YMnGe (space group P4/nmm) was studied in DFT-r2SCAN, where its formation enthalpy equals -0.72 eV per atom.

tetragonal MgBi₂O₄ (space group P4₂/mbc) was studied in DFT-r2SCAN, where its formation enthalpy equals -1.76 eV per atom.

Within DFT-PBEsol, monoclinic Sn₃Nb₃Ti₉C₈As₃ (space group Pm) is found to have a formation enthalpy of -0.77 eV per atom.

cubic GaRh₂Sc (space group Fm3̄m) was studied in DFT-r2SCAN, where its formation enthalpy equals -1.04 eV per atom.

Within r2SCAN+rVV10, triclinic ordered CsSbTe₀.₂₅SeS₀.₇₅ (space group P1̄) is found to have a formation enthalpy of -0.83 eV per atom.

CrZr2VN4 (space group R-3m) was studied in DFT-r2SCAN, where its formation enthalpy equals -1.45 eV per atom.

orthorhombic Sn₂PtSe₂ (space group Pca2₁) was studied in r2SCAN+rVV10, where its formation enthalpy equals -0.52 eV per atom.

NiAs-type VP was studied in r2SCAN+rVV10, where its formation enthalpy equals -0.93 eV per atom. Experiment gives VP (P63/mmc) a formation enthalpy of -255.2 kJ/mol (298 K).